{"compound": "matlockite-type calcium hydride bromide", "method": "r2SCAN+rVV10", "mass density [g/cm^3]": 3.47, "signed distance to the hull of all other phases (positive above) [meV/atom]": -42, "cohesive energy (E_coh) [eV atom⁻¹]": 3.56, "lab value": "density = 3.38 g/cm³ (PbClF type, 298 K)"}
{"compound": "SrEuSiO₄", "space_group": "Cmcm", "method": "DFT (r2SCAN)", "mass density [g/cm^3]": 5.28, "signed distance to the hull of all other phases (positive above) [meV/atom]": 61, "cohesive energy (E_coh) [eV atom⁻¹]": 6.06}